Calculated properties

At the r²SCAN+rVV10 level, the barium strontium sulfide Ba5SrS6 in C2/m (remark: without LO-TO splitting) shows a highest zone-center phonon of 236 cm-1. At the DFT-r2SCAN level, the sodium copper phosphide Na2CuP in Cmcm (remark: without LO-TO splitting) shows a highest zone-center phonon of 375 cm-1. At the r²SCAN+rVV10 level, Mg(NH3)2Br2 in Pnma (remark: without LO-TO splitting) shows a highest zone-center phonon of 3520 cm-1. According to DFT-r2SCAN, the strontium gallium fluoride Sr5Ga2F16 in Ccce (remark: without LO-TO splitting) has a highest zone-center phonon of 585 cm-1. At the r²SCAN+U level, Ti2VO2(PO4)2 in P21/c (remark: without LO-TO splitting) shows a highest zone-center phonon of 1112 cm-1. According to DFT-r2SCAN, Sb4O5Br2 in P21/c (remark: without LO-TO splitting) has a highest zone-center phonon of 830 cm-1. According to r²SCAN+rVV10, TlSbTeSe in R3m (remark: without LO-TO splitting) has a highest zone-center phonon of 151 cm-1. At the r²SCAN+U level, NiV2O6 in C2/c (remark: without LO-TO splitting) shows a highest zone-center phonon of 972 cm-1.